Computed values

Compound & System & Theory & Remark & Lattice thermal conductivity at 300 K (1e17 defects/cm³) [W/(m K)] & Lattice thermal conductivity at 300 K (1e18 defects/cm³) [W/(m K)] & Lattice thermal conductivity at 300 K (1e19 defects/cm³) [W/(m K)] & Lattice thermal conductivity at 300 K (1e20 defects/cm³) [W/(m K)] \\
\hline
3C-silicon carbide & Ge substitutional on C (Ge(C)), +2 charge state with 2 unpaired e⁻, excluding scattering by free carriers & PBEsol (partly with r²SCAN force constants) + T-matrix and Boltzmann transport & the same calculation in r2SCAN missed its lab check on dopants that give free carriers; the defect's scattering is probably a little low; leaves out scattering by the defect's spin or reorientation; may not be converged in the phonon mesh; rough, as its electronic state depends on the k-points & 478 & 447 & 339 & 173 \\